First-principles data

Ni2Mg [P63/mmc, No. 194] | r²SCAN | ρ 6.11 g cm⁻³ | energy relative to competing phases -62 meV/atom | cohesive energy Ec 3.84 eV atom⁻¹ | total DOS at the Fermi energy 1.05 per eV per atom
SnPdLu [F-43m, No. 216] | r²SCAN | ρ 9.60 g cm⁻³ | energy relative to competing phases 31 meV/atom | cohesive energy Ec 4.79 eV atom⁻¹ | total DOS at the Fermi energy 0.86 per eV per atom
Li7AsO2 [Fd-3m, No. 227] | r²SCAN | ρ 2.38 g cm⁻³ | energy relative to competing phases 137 meV/atom | cohesive energy Ec 3.34 eV atom⁻¹
SnGaInHgP4 [I-4, No. 82] | r2SCAN+rVV10 | ρ 5.47 g cm⁻³ | energy relative to competing phases 30 meV/atom | cohesive energy Ec 3.21 eV atom⁻¹